First-principles data

1. hafnium ruthenium nickel silicide (HfRuNiSi2) [I-4m2], (100) facet, 3.8 Å film: DFT-LDA density of states N(E) averaged over approximately E_F ± 0.2 eV 0.450 states/eV per atom
2. copper(I) telluride [Cmcm], two-dimensional (2D) nanosheet, 2 layers: r2SCAN+D3(BJ) (remark: doubtful: the k-mesh, or the interpolation on it, may be too coarse) density of states N(E) averaged over approximately E_F ± 0.2 eV 0.566 states/eV per atom
3. intermetallic VIrGa [P-62m], (10-10) facet, 12.4 Å film: HSE06 hybrid DFT (remark: doubtful: the cells may be in different spin or electronic states, so their differences needn't come from the stated change) density of states N(E) averaged over approximately E_F ± 0.2 eV 0.500 states/eV per atom
4. zirconium nickel silicide (ZrNi2Si2) [P4/nmm]: GGA-PBEsol density of states N(E) averaged over approximately E_F ± 0.2 eV 0.444 states/eV per atom
5. intermetallic YPtPdIn [F-43m], (110) facet, 4.7 Å film: HSE06 hybrid DFT density of states N(E) averaged over approximately E_F ± 0.2 eV 0.373 states/eV per atom
6. PtAl4Ge [P4/mmm], (101) surface, 6.9 Å film: GGA-PBEsol density of states N(E) averaged over approximately E_F ± 0.2 eV 0.271 states/eV per atom
7. Ni4GeSi [Pmn2_1], (100) facet, 3.7 Å film: GGA-PBEsol density of states N(E) averaged over approximately E_F ± 0.2 eV 0.981 states/eV per atom
8. lanthanum platinum germanide (La3Pt4Ge2) [C2/m], (110) facet, 8.0 Å film: r2SCAN meta-GGA density of states N(E) averaged over approximately E_F ± 0.2 eV 0.637 states/eV per atom
9. intermetallic Ir2Pd3 [R-3m], (10-11) facet, 7.1 Å film: GGA-PBEsol density of states N(E) averaged over approximately E_F ± 0.2 eV 1.390 states/eV per atom
10. intermetallic FePd2Ni6 [C2/m], (001) facet, 10.8 Å film: GGA-PBEsol density of states N(E) averaged over approximately E_F ± 0.2 eV 1.192 states/eV per atom, spin polarisation in the vicinity of the Fermi level -72.67 %, maximum site-projected spin moment 2.926 Bohr magnetons
11. FeSi2 [P4/mmm], (110) surface, 9.5 Å film: DFT-LDA density of states N(E) averaged over approximately E_F ± 0.2 eV 0.513 states/eV per atom
12. intermetallic AuGa [Pnma], (110) facet, 9.3 Å film: GGA-PBEsol (remark: doubtful) density of states N(E) averaged over approximately E_F ± 0.2 eV 0.288 states/eV per atom
13. tantalum nickel telluride (TaNiTe2) [Pmna], two-dimensional (2D) nanosheet, 1 layer: HSE06+D3(BJ) density of states N(E) averaged over approximately E_F ± 0.2 eV 0.393 states/eV per atom
14. magnesium ruthenium iridium germanide (MgRuIrGe) [F-43m], (110) facet, 6.4 Å film: GGA-PBEsol density of states N(E) averaged over approximately E_F ± 0.2 eV 0.896 states/eV per atom
15. gold tin antimonide (Au2SnSb) [R-3m], (11-20) facet, 6.1 Å film: GGA-PBEsol density of states N(E) averaged over approximately E_F ± 0.2 eV 0.530 states/eV per atom
16. Sc4SiSe3 [I4/mmm]: GGA-PBEsol density of states N(E) averaged over approximately E_F ± 0.2 eV 0.398 states/eV per atom, VRH shear modulus G 55.11 GPa, VRH-averaged elastic modulus E 136.9 GPa, elastic stiffness coefficient c11 221.5 GPa, elastic stiffness coefficient c12 25.76 GPa, elastic stiffness coefficient c13 27.35 GPa